crystal & case & theory & result \\
\hline
saddle point for the gas-phase Si(CH3)4 + BH3 → SiH(CH3)3 + BH2CH3 ligand-exchange reaction & singlet path & ωB97X-D3(BJ) & B-C distance (forming bond) 1.85 Å; Mayer bond order between the bond-forming B and C atoms 0.54 \\
saddle point for the gas-phase Rh(CH2CHCH2)(CO)2 + BH3 → RhH(CO)2 + BH2CH2CHCH2 ligand-exchange reaction & singlet path, step 2 of 2 & ωB97X-D3(BJ) & distance between the B and C atoms that become bonded in the reaction 1.60 Å; Mayer bond order of the new B–C bond made by the reaction 1.01 \\